hybrid DFT (HSE06) predicts that a vacant O site near the interface of (001)-oriented monoclinic ZrO$_{2}$ on amorphous SiO$_{2}$ (0.6 Å deep in the a-SiO$_{2}$ layer measured from interface 1, bonded to 1 Si and 1 Zr) (remark: one site in one model; this method missed its lab check) has an isotropic hyperfine coupling constant A$_{iso}$ of the 91Zr nucleus with the most spin density, charge state +1 of 75.9 MHz.
r²SCAN + a Boltzmann size-effect model predicts that LuRu (Pm-3m) ((001) top surface, current in that plane and perpendicular to [100], single crystal with fully diffuse surfaces) (remark: not checked against measurements; its bulk resistivity comes from a calculation that missed its lab check) has a resistivity of a 5 nm wide square wire at 295 K of 16.7 μΩ-cm, a resistivity of a 10 nm wide square wire at 295 K of 11.8 μΩ-cm and a resistivity of a 20 nm wide square wire at 295 K of 9.27 μΩ-cm.
r²SCAN+rVV10 gives Si0.5Ge0.5(100)-(2×1), with one Cl on each dimer atom, after replacing 3.3 Cl per nm² by F (1.23 nm² cell) (remark: one random arrangement of the alloy) a mean net atomic charge (Bader) of added F with 1 Si neighbors of -0.87 e and an average F–Si bond length of added F bonded to 1 Si of 1.594 Å.
ωB97M-V//ωB97X-D3(BJ) gives an intermediate minimum on the potential energy surface for the gas-phase oxidative addition RhCl(CO)$_{2}$ + H$_{2}$ → RhH$_{2}$Cl(CO)$_{2}$ (singlet, with both the reactant and the product bonds) (remark: not checked against measurements) a H$_{rel}$ (298 K, separated reactants as zero) of -45.0 kJ mol⁻¹.
dielectric-dependent range-separated hybrid r²SCAN predicts that (CO)_Se in free-standing monolayer 2H-MoSe$_{2}$ (remark: such values missed their lab check) has a transition level ε(+/0) measured from the VBM of 0.15 eV, a transition level ε(+/0) measured down from the CBM of 2.28 eV, a defect level ε(+1/0) with respect to the vacuum level of -5.83 eV, a transition level ε(0/−) measured from the VBM of 1.44 eV, a transition level ε(0/−) measured down from the CBM of 1.00 eV and a defect level ε(0/-1) with respect to the vacuum level of -4.55 eV.
one-shot HSE06 on r²SCAN+rVV10 orbitals and geometries gives a polar o-phase (Pca21) ZrO$_{2}$ (111) film with 5 layers of metal ions and vacuum on both sides (polar axis along c, 1 O per surface replaced by 2 Cl each, per 46 Å² cell) (remark: not checked against measurements; it may have no barrier to the lower form; only metastable; the k-mesh can miss a band edge) a surface ionization energy at the positive end of the polarization of 7.03 eV, an IP (P⁻ surface) of 8.62 eV, an E$_{vac}$ − E$_{CBM}$ at the positive polar face of 2.99 eV, an E$_{vac}$ − E$_{CBM}$ at the negative polar face of 4.59 eV and a theoretical energy gap (counting any surface states) of 4.04 eV.
RPBE on rescaled PBEsol geometries predicts that the (1 1 -1) surface of tungsten silicide WSi$_{2}$ (C11b structure, unreconstructed, vicinal to (110), lowest-energy edge termination in PBEsol at midway chemical potentials, whose least coordinated atom is Si with 5 neighbours, with 1 more Si atom per period than the crystal and its terraces would have) (remark: not checked against measurements) has a γ$_{surf}$ (chemical potentials midway between the pure elements' limits) of 2.00 J/m2.
DFT (r2SCAN) predicts that an O atom (bonded to 2 In and 2 Zn at 1.90 to 2.23 Å) in amorphous InGaZnO4 of low density (5.24 g/cm³) (defect-free, quenched sample 5) (remark: such values missed their lab check; a learned potential made the glass) has a ¹⁷O QCC (C_Q) of 4.25 MHz and an asymmetry parameter of the nuclear quadrupole interaction of 0.21.
DFT (r2SCAN) predicts that an O atom (bonded to 2 In and 1 Zn; 3.02 Å from the defect) at interstitial H (charge +1; as a hydroxyl; nearest metals Ga at 2.3 Å, Zn at 2.4 Å, Zn at 2.5 Å, Zn at 2.6 Å and In at 3.1 Å) in In-Ga-Zn oxide (amorphous, 1:1:2 metal atomic ratio) (remark: such values missed their lab check; a learned potential made the glass) has a ¹⁷O QCC (C_Q) of 5.06 MHz and an asymmetry parameter of the nuclear quadrupole interaction of 0.29.
optB88-vdW//rev-vdW-DF2 gives Al(CH3CH(CH2)CH3) adsorbed on Al-terminated θ-CuAl2(001) (remark: the same calculation in rev-vdW-DF2 missed its lab check) a formation energy relative to Al(s), CH$_{4}$(g) and H$_{2}$(g) of 2.09 eV.
DFT (r2SCAN) gives Ru (P6$_{3}$/mmc) (stretched along [0001] with all other stress components relaxed to a constant 4 GPa hydrostatic pressure, stress and strain in excess of their hydrostatic values) (remark: past the first instability in r2SCAN) a σ$_{true}$ (tension, ε = 10%) of 46.2 GPa, a σ$_{true}$ (tension, ε = 12.5%) of 52.3 GPa, a σ$_{true}$ (tension, ε = 15%) of 55.4 GPa, a σ$_{true}$ (tension, ε = 17.5%) of 56.1 GPa, a σ$_{true}$ (tension, ε = 20%) of 55.6 GPa and a σ$_{true}$ (tension, ε = 22.5%) of 54.6 GPa.
DFT (r2SCAN) gives an O atom (bonded to 3 In and 1 Ga at 1.97 to 2.29 Å) in In-Ga-Zn oxide (amorphous, 2:1:1 metal atomic ratio) (defect-free quenched configuration #6) (remark: such values missed their lab check; a learned potential made the glass) a ¹⁷O QCC (C_Q) of -1.46 MHz and an asymmetry parameter of the nuclear quadrupole interaction of 0.86.
ωB97X-D3(BJ) predicts that the product-side complex on the gas-phase ligand-exchange pathway from MoOCl$_{4}$ + AlH(CH$_{3}$)$_{2}$ to MoH(O)Cl$_{3}$ + Al(CH$_{3}$)$_{2}$Cl (singlet state) has a r(Mo–Cl) of the scissile bond of 2.70 Å, a Mayer bond order (MBO) of the Mo–Cl bond cleaved during the reaction of 0.47, a r(Al–H) of the scissile bond of 3.25 Å, a Mayer bond order (MBO) of the Al–H bond cleaved during the reaction of 0.00, a distance between the Mo and H atoms that become bonded in the reaction of 1.66 Å and a Mayer bond order of the Mo–H bond formed in the reaction of 0.91.
RPBE + Boltzmann transport with electron-phonon scattering gives LiPdIn2 (Fm-3m) (remark: the same calculation in r2SCAN missed its lab check) a ρ$_{ph}$(295 K) of 10.5 μΩ-cm and a λ$_{mfp}$ at 295 K, from ρλ/ρ$_{e}$-ph of 11.2 nm.
harmonic transition-state theory on rev-vdW-DF2 gives SiI$_{3}$N(CH$_{3}$)$_{2}$(a) → N(CH$_{3}$)$_{2}$(a) + SiI$_{3}$(a) at the Si-terminated TaSi$_{2}$(10$\bar{1}$2) surface (remark: this method missed its lab check on barriers; only an estimate, as no saddle converged; further bonds break past the saddle) a log10 of the forward rate constant in s⁻¹ at 200 °C of 11.4, a log10 of the forward rate constant in s⁻¹ at 300 °C of 11.5, a log10 of the forward rate constant in s⁻¹ at 400 °C of 11.6, a log10 of the backward rate constant in site⁻¹ s⁻¹ at 300 °C and unit coverages of 0.0 and a log10 of the probability of reaction per surface impingement from the gas at 300 °C of -0.1.
PBE0-D3(BJ) predicts that the gas-phase reaction CrO2(OiPr)2 → CrO2(OiPr) + OiPr (remark: not checked against measurements) has a BDE_298 of 289.1 kJ mol⁻¹ and a reaction entropy at 298 K and 1 bar of 216 J/(mol K).
RPBE//r²SCAN+rVV10 gives the reaction O-H* + O-GaMe2* → (O)2GaMe* + CH4 (later ligand exchange; following O-H* + GaMe3 → O-GaMe2* + CH4; the grafted Ga is bonded to one O and one OH of the surface) on amorphous SiO$_{2}$ with an areal OH density of 4.1 groups/nm² (1.45 nm² surface cell) (remark: not checked against measurements; one patch of a glass that a learned potential made) a reaction energy ΔE$_{r}$ to the isolated products of -0.21 eV, a ΔE$_{rxn}$ (separated products, best site found) of -0.46 eV, a reaction energy to the adsorbed products, before desorption of -0.33 eV and a ΔE$_{des}$ of the gaseous product of 0.12 eV.
r²SCAN on HSE06 geometries predicts that yttrium in an interstitial position (Y$_{i}$) in diamond cubic Si (charge +1, spin 1, about C3v symmetry, nucleus: Si with 4 Si at 2.31 to 2.55 Å and 1 Y at 2.57 Å, 2.57 Å from the atom with the most spin, mean of 3 alike) (remark: the ground state is unsure; the isotropic part lacks core polarization) has a ²⁹Si Fermi contact term of -33.7 MHz and an anisotropic ²⁹Si hyperfine constant b (A∥ = a + 2b) of -1.95 MHz.
DFT (r2SCAN) predicts that V_O in amorphous Ga-Zn-O (Ga:Zn = 2:1 at. ratio) (sample #4 (168 atoms), Fermi level at the CBM, relative to ½O$_{2}$) (remark: a learned potential made the glass; not checked against measurements) has an E$_{f}$ + E$_{m}$ (lowest formation energy, long-range migration barrier), q = +2 of 4.56 eV.
PBE0-D3(BJ)//ωB97X-D3(BJ) predicts that the gas-phase ion-pair formation e⁻ + BCl(OH)2 → B(OH)2⁺ + Cl⁻ + e⁻ (remark: not checked against measurements) has a reaction threshold energy from thermochemistry at 0 K of 8.48 eV.
RPBE//rev-vdW-DF2 gives cyclo[CH(SiI$_{2}$)CHCHCHCH]* → cyclo[CH(SiI)CHCHCHCH]* + I* on Si-terminated PtSi(011) (b < a < c) an intrinsic activation energy of the surface step, from the adsorbed reactant of 0.35 eV.
transition-state theory on optB88-vdW//r²SCAN+rVV10 predicts that the reaction HfCpCl3 → HfCl3* + C5H5* (HfCpCl3 = trichloro(cyclopentadienyl)hafnium) at a full inhibitor layer of butanethiol (bound by BuSH → C4H9S* + ½ H2; 6.1 per nm²) on clean (111) surface of copper (10 Pa gas pressure, 1.48 nm² cell) (remark: not checked against measurements; a surface atom is drawn up, over an unknown barrier; from a constrained structure, not a true saddle; its electronic state is in doubt; with estimated vibrations) has a common logarithm of the forward reaction rate coefficient (per second, from the adsorbed state) at 250 °C of -26.8.
optB88-vdW//rev-vdW-DF2 predicts that CH$_{3}$CH$_{2}$CH$_{2}$CH$_{2}$(ads) → CH$_{3}$CH$_{2}$CHCH$_{2}$(ads) + H(ads) on the Mo(110) surface (remark: the same calculation in rev-vdW-DF2 missed its lab check) has an intrinsic activation energy of the surface step, from the adsorbed reactant of 0.29 eV.
r²SCAN with HSE06 band edges gives a potassium dopant on a silicon site (K$_{Si}$) in GeSi$_{3}$ (P$\bar{4}$m2) (ordered alloy, Wyckoff position 2g with 2 Si and 2 Ge neighbors at an average distance of 2.38 Å) (remark: unreliable, as a larger cell changes the relaxation energy greatly; this method missed its lab check on levels) a lattice reorganization energy λ (e⁻ capture, initial q = +1) of 0.12 eV and a mean phonon energy ħω for electron capture at q = +1 of 23 meV.
LAK + Boltzmann transport with a constant mean free path predicts that L21 Au$_{2}$ZrIn (r2SCAN-optimized geometry) (remark: not checked against measurements) has a three-axis average of the transverse orbital MR at a field-mean free path product of 100 T nm of 0.35 %, a three-axis average of the transverse orbital MR at a field-mean free path product of 1000 T nm of 8.2 %, a longitudinal Lorentz-force magnetoresistance Δρ/ρ$_{0}$ (three-axis mean, B × mean free path = 100 T nm) of 0.35 % and a longitudinal Lorentz-force magnetoresistance Δρ/ρ$_{0}$ (three-axis mean, B × mean free path = 1000 T nm) of 7.5 %.
PBE0-D3(BJ)//ωB97X-D3(BJ) predicts that gaseous AlMe2(NH2) (name: amidodimethylaluminium) (remark: not checked against measurements; more diffuse functions might bind the anion more; the ion is at best metastable) has an adiabatic EA of -0.22 eV and an anion vertical detachment energy of 0.33 eV.
scalar-relativistic r²SCAN gives an isolated neutral Al–Ta atom pair (pair potential normalized to the Coulomb repulsion of the bare nuclei, lowest electronic state obtained) (remark: not checked against measurements) a screening function χ at an internuclear separation of 0.25 Å of 0.164, a screening function χ at an internuclear separation of 0.3 Å of 0.125, a screening function χ at an internuclear separation of 0.35 Å of 0.0971, a screening function χ at an internuclear separation of 0.4 Å of 0.0771, a screening function χ at an internuclear separation of 0.45 Å of 0.0619 and a screening function χ at an internuclear separation of 0.5 Å of 0.0499.
RPBE on rescaled rev-vdW-DF2 geometries gives Sb substituting for one Al atom at a depth of 2.4 Å in Al(111) (remark: the same calculation in rev-vdW-DF2 missed its lab check on pure metals) a substitutional impurity formation energy (μ_Sb set by gaseous SbH$_{3}$ minus 3/2 H$_{2}$, μ_Al by bulk solid Al) of -0.02 eV and an E$_{seg}$ (vs. equivalent site 4.7 Å deep, negative when this site is preferred) of -0.09 eV.
DFT-PBEsol gives single-layer α-In$_{2}$Se$_{3}$ (at -2% biaxial strain, in a form with sixfold metals and the middle anion centred (AbCaB), on the polar form's lattice) (remark: not checked against measurements) a total-energy difference E − E(polar) of -3.04 meV per 5-atom cell.
hybrid DFT (HSE06) predicts that La-Mo co-doped m-ZrO$_{2}$ (P21/c), 6.25 cat% La and 3.12 cat% Mo (no applied stress, one SQS realization with cell contents Zr$_{29}$La$_{2}$MoO$_{64}$) (remark: not checked against measurements) has a mean optical dielectric constant of 4.54.
ωB97M-V//ωB97X-D3(BJ) gives the splitting of a free AsH$_{2}$I molecule into neutral AsHI and H fragments (remark: not checked against measurements) a D_0 of 2.91 eV.
PBEsol + defect scattering theory predicts that off-center O on Si's site in hafnium silicide HfSi (Pnma) (remark: not checked against measurements; only the initial slope, as a whole at.% may add far less; spin-orbit coupling would change it) has a direction-averaged residual resistivity per atomic percent in the dilute limit of 38.6 μΩ cm per at.%.